DFT results

Calculations on a neutral vacant tin site (8-fold site) in intermetallic In5Ga2Sn4 (C2/m, No. 12) (33-atom cell) with r2SCAN yield an average outward displacement of the defect's nearest neighbors of -0.381 angstrom and a largest displacement magnitude among host-lattice atoms of 1.426 angstrom.
With PBEsol, we obtain for Ga substituting for B in W3B2 (P4/mbm) (1 in 12) an energy of substitution of 2.45 eV.